crystal; space group; system; functional; electron work function [eV]
monoclinic Y₅SiSe₅(100) slab; C2/m, No. 12; 12.1 Å thick film; r²SCAN+SOC; 3.33
trigonal CoPdNi₄(112̄0) slab; P3m1, No. 156; 5.1 Å thick film; GGA-PBEsol; 4.64
hexagonal Fe₃Si(0001) slab; P6₃/mmc, No. 194; 8.1 Å thick film; vdW-DF-C09; 4.95
trigonal YScCu₂Ga₂(112̄0) slab; P3̄m1, No. 164; 4.2 Å thick film; r2SCAN meta-GGA; 3.93
orthorhombic WIr₃(100) slab; Pmmn, No. 59; 8.7 Å thick film; r²SCAN+SOC; 5.37
monoclinic TaMoSe₄; Pm, No. 6; 2D sheet, 1-layer slab; r²SCAN+D3(BJ)-ATM+SOC; 5.57
rhombohedral CaCu₂Si(101̄0) slab; R3̄m, No. 166; 7.1 Å thick film; SCAN+rVV10; 3.90
triclinic BaCu₈P₄(100) slab; P1̄, No. 2; 15.1 Å thick film; HSE06 hybrid DFT; 4.81
hexagonal Hf₆GaP₂(101̄0) slab; P6̄2m, No. 189; 18.5 Å thick film; SOGGA; 3.72
tetragonal CaMnIrGe₂(100) slab; I4̄m2, No. 119; 6.0 Å thick film; DFT-LDA; 3.76
orthorhombic Ag₂PO₄(001) slab; Fddd, No. 70; 8.9 Å thick film; HSE06 hybrid DFT; 7.41
tetragonal SrRhNiGa₂(100) slab; I4̄m2, No. 119; 6.2 Å thick film; vdW-DF3-opt2; 3.80